First-principles data

HSE06 hybrid DFT gives Ga on Si's site next to a vacancy of Si in 4H-SiC in P63mc (on the hexagonal site of Si and the quasi-cubic site of Si, net spin 3 μB at charge -2 and 2 μB at charge -3) (remark: the spin is unsure; the pair isn't bound at some charges; such values missed their lab check) a relaxation energy in charge state -2, from the equilibrium geometry of charge state -3 of 0.33 eV, a Huang–Rhys factor in charge state -2, starting from the geometry of charge state -3 of 4.6, an energy of the effective phonon mode at charge -2, 1D configuration coordinate for the -2/-3 transition of 63 meV, a relaxation energy in charge state -3, from the equilibrium geometry of charge state -2 of 0.32 eV, a Huang–Rhys factor in charge state -3, starting from the geometry of charge state -2 of 4.2 and an energy of the effective phonon mode at charge -3, 1D configuration coordinate for the -2/-3 transition of 67 meV.
r2SCAN meta-GGA predicts that interstitial F complexed with Hf substituting for Si (F_i–Hf_Si) in quartz (silica) in P3221, #154 (overall spin moment 0 μB when the defect charge is +1, 1 μB when it is 0, metastable arrangement when it is 0) (remark: it has rearranged away from the named sites; the same atoms are lower as another defect; one charge would lose its carrier to a band; from an extrapolated curve; such values missed their lab check) has a relaxation energy in charge state +1, from the equilibrium geometry of charge state 0 of 1.59 eV and a relaxation energy in charge state 0, from the equilibrium geometry of charge state +1 of 6.46 eV.
HISS predicts that Na on Al's site in α-Al2O3 in R-3c (net spin 1 μB at charge -1 and 0 μB at charge -2) (remark: such values missed their lab check) has a relaxation energy in charge state -1, from the equilibrium geometry of charge state -2 of 1.48 eV, a Huang–Rhys factor in charge state -1, starting from the geometry of charge state -2 of 20, an energy of the effective phonon mode at charge -1, 1D configuration coordinate for the -1/-2 transition of 66 meV, a relaxation energy in charge state -2, from the equilibrium geometry of charge state -1 of 1.69 eV, a Huang–Rhys factor in charge state -2, starting from the geometry of charge state -1 of 22 and an energy of the effective phonon mode at charge -2, 1D configuration coordinate for the -1/-2 transition of 71 meV.
r2SCAN meta-GGA predicts that Mo substituting for Ga (Mo_Ga) in zinc-blende gallium phosphide in F-43m, #216 (net spin moment: 1 μB for charge 0, 0 μB for charge -1) (remark: such values missed their lab check) has a relaxation energy in charge state 0, from the equilibrium geometry of charge state -1 of 0.08 eV, a Huang–Rhys factor in charge state 0, starting from the geometry of charge state -1 of 2.8, an energy of the effective phonon mode at charge 0, 1D configuration coordinate for the 0/-1 transition of 24 meV, a relaxation energy in charge state -1, from the equilibrium geometry of charge state 0 of 0.08 eV, a Huang–Rhys factor in charge state -1, starting from the geometry of charge state 0 of 2.8 and an energy of the effective phonon mode at charge -1, 1D configuration coordinate for the 0/-1 transition of 24 meV.
r2SCAN meta-GGA predicts that Ti substituting for Y (Ti_Y) in C-type yttrium oxide (yttrium site having 6 oxygen neighbours, mean distance 2.28 Å, excess of spin-up over spin-down worth 1 μB at charge 0 and 2 μB at charge -1) (remark: from an extrapolated curve; such values missed their lab check) has a relaxation energy in charge state -1, from the equilibrium geometry of charge state 0 of 0.87 eV and a Huang–Rhys factor in charge state -1, starting from the geometry of charge state 0 of 16.
DD-RSH-CAM predicts that Sn substituting for As (Sn_As) in luzonite Ga0.75Al0.25As in P-43m, #215 (ordered phase of the alloy) (remark: unreliable, as a larger cell changes the relaxation energy greatly; this method missed its lab check on levels) has a relaxation energy for electron capture in charge state 0 of 0.28 eV and an average phonon energy ⟨ħω⟩ for electron trapping at a defect of charge 0 of 32 meV.
r2SCAN meta-GGA gives interstitial H complexed with Sc substituting for Hf (H_i–Sc_Hf) in ordered Hf0.5Zr0.5O2 in Pc, #7 (overall spin moment 1 μB when the defect charge is +1, 0 μB when it is 0, metastable arrangement when it is +1) (remark: one charge would lose its carrier to a band; from an extrapolated curve; such values missed their lab check) a relaxation energy in charge state +1, from the equilibrium geometry of charge state 0 of 0.75 eV and a Huang–Rhys factor in charge state +1, starting from the geometry of charge state 0 of 22.
HISS predicts that Al on Si's site next to N on Si's site in diamond cubic Si in Fd-3m (net spin 0 μB at charge 0 and 1 μB at charge -1) (remark: such values missed their lab check) has a relaxation energy in charge state 0, from the equilibrium geometry of charge state -1 of 0.78 eV and a relaxation energy in charge state -1, from the equilibrium geometry of charge state 0 of 0.37 eV.
HISS gives Ge substituting for Mg (Ge_Mg) in B1 magnesium oxide (net spin moment: 1 μB for charge +1, 0 μB for charge 0) (remark: one charge is never the lowest (negative U); such values missed their lab check) a relaxation energy in charge state +1, from the equilibrium geometry of charge state 0 of 1.65 eV, a Huang–Rhys factor in charge state +1, starting from the geometry of charge state 0 of 24, an energy of the effective phonon mode at charge +1, 1D configuration coordinate for the +1/0 transition of 64 meV, a relaxation energy in charge state 0, from the equilibrium geometry of charge state +1 of 1.83 eV, a Huang–Rhys factor in charge state 0, starting from the geometry of charge state +1 of 26 and an energy of the effective phonon mode at charge 0, 1D configuration coordinate for the +1/0 transition of 65 meV.
HISS gives a Ga self-interstitial complexed with P substituting for N (Ga_i–P_N) in wurtzite gallium nitride in P63mc, #186 (overall spin moment 0 μB when the defect charge is +3, 1 μB when it is +2, metastable arrangement when it is +3) (remark: one charge is never the lowest (negative U); such values missed their lab check) a relaxation energy in charge state +3, from the equilibrium geometry of charge state +2 of 0.98 eV, a Huang–Rhys factor in charge state +3, starting from the geometry of charge state +2 of 40, an energy of the effective phonon mode at charge +3, 1D configuration coordinate for the +3/+2 transition of 22 meV, a relaxation energy in charge state +2, from the equilibrium geometry of charge state +3 of 0.81 eV, a Huang–Rhys factor in charge state +2, starting from the geometry of charge state +3 of 37 and an energy of the effective phonon mode at charge +2, 1D configuration coordinate for the +3/+2 transition of 19 meV.
DD-r2SCAN predicts that Si substituting for Hf complexed with Si substituting for Hf (Si_Hf–Si_Hf) in m-hafnium oxide (overall spin moment 0 μB when the defect charge is -2, 1 μB when it is -3, metastable arrangement when it is -2) (remark: a lower electronic state was found; one charge is never the lowest (negative U); the pair isn't bound at some charges; from an extrapolated curve; such values missed their lab check) has a relaxation energy in charge state -3, from the equilibrium geometry of charge state -2 of 3.06 eV.
r2SCAN meta-GGA gives a N vacancy defect complexed with Ti substituting for Si (Vac_N–Ti_Si) in beta-silicon nitride in P63/m, #176 (3-fold Si-coordinated N site, mean distance 1.73 Å, total magnetic moment 0 μB for q = +3 and 1 μB for q = +2, metastable configuration for q = +3) (remark: one charge is never the lowest (negative U); one charge would lose its carrier to a band; from an extrapolated curve; such values missed their lab check) a relaxation energy in charge state +3, from the equilibrium geometry of charge state +2 of 1.20 eV and a Huang–Rhys factor in charge state +3, starting from the geometry of charge state +2 of 38.
HSE06 hybrid DFT predicts that an Al antisite on the As site (Al_As) in B3 aluminum arsenide (net spin moment: 2 μB for charge +2, 3 μB for charge +1) (remark: one charge is never the lowest (negative U); from an extrapolated curve; such values missed their lab check) has a relaxation energy in charge state +2, from the equilibrium geometry of charge state +1 of 0.36 eV and a Huang–Rhys factor in charge state +2, starting from the geometry of charge state +1 of 24.
HISS predicts that Cu substituting for Sn (Cu_Sn) in rutile tin dioxide in P42/mnm, #136 (overall spin moment 4 μB when the defect charge is +1, 3 μB when it is 0, metastable arrangement when it is 0) (remark: the spin is unsure; such values missed their lab check) has a relaxation energy in charge state +1, from the equilibrium geometry of charge state 0 of 1.21 eV, a Huang–Rhys factor in charge state +1, starting from the geometry of charge state 0 of 38, an energy of the effective phonon mode at charge +1, 1D configuration coordinate for the +1/0 transition of 27 meV, a relaxation energy in charge state 0, from the equilibrium geometry of charge state +1 of 1.15 eV, a Huang–Rhys factor in charge state 0, starting from the geometry of charge state +1 of 33 and an energy of the effective phonon mode at charge 0, 1D configuration coordinate for the +1/0 transition of 29 meV.
HSE06 hybrid DFT predicts that interstitial H complexed with a Ga vacancy defect (H_i–Vac_Ga) in monoclinic gallium oxide (4-fold O-coordinated Ga site, mean distance 1.84 Å, total magnetic moment 1 μB for q = -1 and 0 μB for q = -2, metastable configuration for q = -2) (remark: such values missed their lab check) has a relaxation energy in charge state -1, from the equilibrium geometry of charge state -2 of 1.23 eV, a Huang–Rhys factor in charge state -1, starting from the geometry of charge state -2 of 30, an energy of the effective phonon mode at charge -1, 1D configuration coordinate for the -1/-2 transition of 36 meV, a relaxation energy in charge state -2, from the equilibrium geometry of charge state -1 of 1.31 eV, a Huang–Rhys factor in charge state -2, starting from the geometry of charge state -1 of 29 and an energy of the effective phonon mode at charge -2, 1D configuration coordinate for the -1/-2 transition of 40 meV.
HSE06 hybrid DFT gives Os substituting for Cd (Os_Cd) in cubic cadmium telluride (net spin moment: 1 μB for charge +1, 2 μB for charge 0) (remark: the spin is unsure; such values missed their lab check) a relaxation energy in charge state +1, from the equilibrium geometry of charge state 0 of 0.26 eV, a Huang–Rhys factor in charge state +1, starting from the geometry of charge state 0 of 29, an energy of the effective phonon mode at charge +1, 1D configuration coordinate for the +1/0 transition of 8 meV, a relaxation energy in charge state 0, from the equilibrium geometry of charge state +1 of 0.26 eV, a Huang–Rhys factor in charge state 0, starting from the geometry of charge state +1 of 29 and an energy of the effective phonon mode at charge 0, 1D configuration coordinate for the +1/0 transition of 8 meV.